According to HSE06+BSE, Sr2STe [R3m] has a binding energy of the lowest direct exciton of 0.381 eV, an energy of the lowest bright exciton of 2.655 eV and a refractive index at 589 nm with excitons of 2.637. According to HLE16, trigonal Ba₄B₂O₆BrCl [P3m1] has a calculated smallest direct gap of 5.423 eV. According to DFT (r2SCAN), trigonal Ir₂CaO₆ [P3̄1m] has a formation energy of -1.38 eV/atom. At the MS-B86bl level, orthorhombic GaZnAgTi [Pmmm] shows a volume of 15.8 Å³/atom. At the DFT (PBEsol) level, tetragonal GaNi₂CaSi [I4mm] shows a bulk modulus of 99 GPa. According to CHGNet 0.3.0 (machine-learned potential), Co2B [I4/mcm] has a lowest optical phonon at the zone centre (negative if imaginary) of -542.6 cm⁻¹. At the DFT (PBEsol) level, trigonal AlGa₃P₂As₂ [P3m1] (uniaxial [11̄00] strain of +1.6%) (remark: doubtful) shows a static dielectric constant of 13.1. At the DFT (r2SCAN) level, tetragonal AlCd₂LiO₄ [I4̄2m] shows a volume of 13.1 Å³/atom. At the hybrid DFT (HSE06) level, monoclinic Rb₃KCsF₅ [Cm] shows a calculated band gap of 7.60 eV. According to DFT (r2SCAN), RhNiCu [P4mm] has a density of states within about 0.2 eV of the Fermi level of 0.955 states/eV per atom, a spin polarisation near the Fermi level of -51.13 % and a largest spin moment on one atom of 0.842 μB. According to DFT (PBEsol), tetragonal ZnCuY₂As₂O₂ [P4̄m2] has a density of states within about 0.2 eV of the Fermi level of 0.192 states/eV per atom. At the DFT (PBEsol) level, Ba4N2HBr [R-3m] shows a volume of 25.6 Å³/atom. According to hybrid DFT (HSE06), triclinic AlGaMgSeS₂Te [P1] (+0.8% isotropic strain within the (001) plane) has a calculated band gap of 2.95 eV. At the hybrid DFT (HSE06) level, CaY2SnC [P4/mmm] shows a density of states within about 0.2 eV of the Fermi level of 0.072 states/eV per atom. According to rVV10, ScSbS2F2 [Pmn21] (remark: doubtful) has a hole mass (harmonic mean over directions) of 1.023 m_e. At the DFT (PBEsol) level, rhombohedral AuBa₂P [R3m] (remark: doubtful) shows a static dielectric constant of 17.5.